{"formula": "In4PAs3", "sg": "P2221", "case": "As-site Si (site 3 of 3), 1 in every 12 substituted", "xc": "r2SCAN meta-GGA", "lattice parameter a [Å]": 6.036, "b-axis lattice constant [Å]": 12.17, "cell parameter along the c axis [Å]": 6.037, "mean distance between the dopant and its 4 nearest neighbours [Å]": 2.583, "atomic volume change ΔΩ/Ω_0 [%]": -0.193}
{"formula": "Li2AgInCl6", "sg": "R3", "case": "Pb substituting for In, 1 in 4", "xc": "r2SCAN+rVV10", "remark": "doubtful: it includes the strain energy of another functional's geometry", "substitution energy E_sub [eV]": 1.66}